Simulation summary

rev-vdW-DF2 run on solid BiNi(thd)2(hfac)3, ordered model of a disordered molecular solid, P21/c symmetry, primitive-cell Z = 4 finished: mean Ni-O bond length = 2.016 Å, mean Bi-O bond length = 2.445 Å, shortest non-bonded F...H distance between molecules = 2.32 Å, shortest non-bonded C...H distance between molecules = 2.66 Å, shortest intermolecular hydrogen–hydrogen contact distance = 2.13 Å, shortest non-bonded Bi...C distance between molecules = 4.12 Å